Q: What does transition-state theory on r2SCAN+rVV10 give for the reaction MoO2Cl2 → MoO2Cl* + Cl* at a full inhibitor layer of acetylacetone (enol) (bound by Hacac → C5H7O2* + ½ H2; 2.7 per nm²) on bare Co(0001) slab (1.47 nm² supercell, gas pressure 10 Pa) (remark: not checked against measurements; from a constrained structure, not a true saddle; the adsorbed precursor is ionized, so this holds only at about one per cell; the product can fall back, so it assumes a further step that takes 1 s; the top may be a constrained point on the way into the layer; with estimated vibrations)?
A: The log10 of the net rate per site in s⁻¹, ignoring competing reactions (250 °C) is -8.7, the log10 of the net rate per site in s⁻¹, ignoring competing reactions (400 °C) is -9.8 and the log10 of the net rate per site in s⁻¹, ignoring competing reactions (550 °C) is -10.4.

Q: What does transition-state theory on rev-vdW-DF2//r2SCAN+rVV10 give for the reaction O-H* + SiMe3(NMe2) → O-SiMe3* + HNMe2 (SiMe3(NMe2) = (dimethylamino)trimethylsilane) on OH-terminated monoclinic HfO2(-111) (2.3 terminal and 2.3 bridging OH nm⁻²) (1.31 nm² supercell, gas pressure 10 Pa) (remark: this method missed its lab check on sticking probabilities; the adsorbed and transition states count from slightly different forms of the surface; the reference surface relaxed to a lower form)?
A: The log10 of the net rate per site in s⁻¹, ignoring competing reactions (150 °C) is -2.4, the log10 of the net rate per site in s⁻¹, ignoring competing reactions (250 °C) is -2.6, the log10 of the net rate per site in s⁻¹, ignoring competing reactions (350 °C) is -2.6 and the log10 of the net rate per site in s⁻¹, ignoring competing reactions (450 °C) is -2.7.

Task: estimate the transition-state theory on optB88-vdW//r2SCAN+rVV10 result for the reaction [C6H5N]H* + Mo(NtBu)2(NMe2)2 → [C6H5N]Mo(NtBu)2(NMe2)* + HNMe2 (Mo(NtBu)2(NMe2)2 = bis(tert-butylimido)bis(dimethylamido)molybdenum) at a full inhibitor layer of aniline (bound by aniline + OH* → C6H6N* + H2O; 4.5 per nm²), less one molecule per cell, on amorphous Al2O3 with 7.2 OH/nm² (1.11 nm² supercell, gas pressure 10 Pa) (remark: not checked against measurements; crowded by its periodic images; one patch of a glass that a learned potential made; the slab has a lower form; with estimated vibrations).
Answer: log10 of the net rate per site in s⁻¹, ignoring competing reactions (150 °C) -25.3, log10 of the net rate per site in s⁻¹, ignoring competing reactions (250 °C) -21.6 and log10 of the net rate per site in s⁻¹, ignoring competing reactions (350 °C) -19.0

Q: What does transition-state theory on rev-vdW-DF2//r2SCAN+rVV10 give for the reaction N-H* + MoCl5 → N-MoCl4* + HCl at a full inhibitor layer of methanesulfonic acid (bound by MeSO3H + NH2* → CH3SO3* + NH3; 3.4 per nm²), less one molecule per cell, on amorphous Si3N4 film surface with NH2 and NH site densities of 4.3 and 4.3 nm⁻², respectively (1.16 nm² supercell, gas pressure 10 Pa) (remark: not checked against measurements; its edge-sharing tetrahedra may be unusually reactive; one patch of a glass that a learned potential made; the slab has a lower form; with estimated vibrations)?
A: The log10 of the net rate per site in s⁻¹, ignoring competing reactions (250 °C) is -2.4, the log10 of the net rate per site in s⁻¹, ignoring competing reactions (400 °C) is -1.5 and the log10 of the net rate per site in s⁻¹, ignoring competing reactions (550 °C) is -1.0.

Task: estimate the transition-state theory on optB88-vdW//r2SCAN+rVV10 result for the reaction HfCp(NMe2)3 → C11H22HfN3* + H* (by C-H scission; HfCp(NMe2)3 = (cyclopentadienyl)tris(dimethylamido)hafnium) at a full inhibitor layer of HCOOH (bound by HCOOH → CHO2* + ½ H2; 7.6 per nm²) on bare Ru(0001) slab (1.57 nm² supercell, gas pressure 10 Pa) (remark: not checked against measurements; a product has no bond to the surface, and might desorb; an unconfirmed saddle; assumes that the H is carried off; the inhibitors move aside, over an unknown barrier; with estimated vibrations).
Answer: log10 of the net rate per site in s⁻¹, ignoring competing reactions (150 °C) -5.9, log10 of the net rate per site in s⁻¹, ignoring competing reactions (250 °C) -6.2 and log10 of the net rate per site in s⁻¹, ignoring competing reactions (350 °C) -6.3

Q: What does transition-state theory on optB88-vdW//r2SCAN+rVV10 give for the reaction Ru(PhEt)(Et-chd) → C16H21Ru* + H* (by C-H scission; Ru(PhEt)(Et-chd) = (1-ethyl-1,4-cyclohexadiene)(ethylbenzene)ruthenium) on bare Mo(110) (1.12 nm² cell, gas at 10 Pa) (remark: r2SCAN+rVV10 missed its lab check on sticking probabilities; assumes that the H is carried off; crowded by its periodic images; the adsorbed molecule has a nearly broken bond)?
A: The log10 of the net rate per site in s⁻¹, ignoring competing reactions (150 °C) is 4.2, the log10 of the net rate per site in s⁻¹, ignoring competing reactions (250 °C) is 4.1, the log10 of the net rate per site in s⁻¹, ignoring competing reactions (350 °C) is 4.1 and the log10 of the net rate per site in s⁻¹, ignoring competing reactions (450 °C) is 4.0.

Q: What does transition-state theory on rev-vdW-DF2//r2SCAN+rVV10 give for the reaction Hf(NO3)4 → HfN4O12* (with its ring open) at a full inhibitor layer of butanethiol (bound by BuSH → C4H9* + S* + ½ H2; 2.7 per nm²), less one molecule per cell, on bare W(110) slab (1.48 nm² supercell, gas pressure 10 Pa) (remark: not checked against measurements; a higher saddle may lie on the way; an upper limit; with estimated vibrations)?
A: The log10 of the net rate per site in s⁻¹, ignoring competing reactions (150 °C) is 4.1, the log10 of the net rate per site in s⁻¹, ignoring competing reactions (250 °C) is 4.0 and the log10 of the net rate per site in s⁻¹, ignoring competing reactions (350 °C) is 4.0.

Q: What does transition-state theory on r2SCAN+rVV10 give for the reaction O-[C5H13O2Si]* + HfCl4 → O-HfCl3* + [C5H13O2Si]Cl at a full inhibitor layer of trimethoxy(propyl)silane (bound by Si(nPr)(OMe)3 + H* → SiC5H13O2* + CH4O; 1.8 per nm²) on TiN(111), with a full layer of O in the places of the next N, and H on one O in three (1.62 nm² cell, gas at 10 Pa) (remark: not checked against measurements; from a constrained structure, not a true saddle; the final products' energy is unknown; with estimated vibrations)?
A: The log10 of the net rate per site in s⁻¹, ignoring competing reactions (150 °C) is -42.5, the log10 of the net rate per site in s⁻¹, ignoring competing reactions (250 °C) is -34.7 and the log10 of the net rate per site in s⁻¹, ignoring competing reactions (350 °C) is -29.4.

Q: What does transition-state theory on HSE06-D3(BJ)//r2SCAN+rVV10 give for the reaction Mo(CO)6 → Mo(CO)5* + CO at a full inhibitor layer of methanesulfonic acid (bound by MeSO3H + OH* → CH3SO3* + H2O; 3.4 per nm²), less one molecule per cell, on amorphous SiO2 with 4.1 OH/nm² (1.45 nm² supercell, gas pressure 10 Pa) (remark: not checked against measurements; one patch of a glass that a learned potential made; the slab has a lower form; with estimated vibrations)?
A: The log10 of the net rate per site in s⁻¹, ignoring competing reactions (150 °C) is -6.8, the log10 of the net rate per site in s⁻¹, ignoring competing reactions (250 °C) is -5.3 and the log10 of the net rate per site in s⁻¹, ignoring competing reactions (350 °C) is -4.3.

Q: What does transition-state theory on rev-vdW-DF2//r2SCAN+rVV10 give for the reaction Si(nBu)(OH)3 → C4H11O3Si* + H* (by O-H scission; Si(nBu)(OH)3 = butyltrihydroxysilane) on bare Cu(111) slab (0.88 nm² supercell, gas pressure 10 Pa) (remark: this method missed its lab check on sticking probabilities; assumes that the H is carried off; crowded by its periodic images)?
A: The log10 of the net rate per site in s⁻¹, ignoring competing reactions (150 °C) is -1.9, the log10 of the net rate per site in s⁻¹, ignoring competing reactions (250 °C) is -1.9, the log10 of the net rate per site in s⁻¹, ignoring competing reactions (350 °C) is -1.8 and the log10 of the net rate per site in s⁻¹, ignoring competing reactions (450 °C) is -1.8.